Computed values

* NbVCN [No. 156]: DFT (r2SCAN) E_f -0.85 eV/atom